Simulation summary

cubic Laves phase TiCo2 was studied in hybrid DFT (HSE06), where its density of states N(E) averaged over approximately EF ± 0.4 eV equals 0.893 states/eV per atom.
Zn substituting for Cu in RbCuTe3 in C2/c (1 in 6) was studied in hybrid DFT (HSE06) (remark: doubtful), where its density of states N(E) averaged over approximately EF ± 0.4 eV equals 0.268 states/eV per atom.